DFT results

We ran hybrid DFT (HSE06) on Sn₃Si₄C₃ (R3m) ((0001) in-plane biaxial strain of +1%) and found that its computed band-gap energy is 0.00 eV. We ran HSE06+D3(BJ) on ZnAlCl4 (P-1) and found that its computed band-gap energy is 4.48 eV.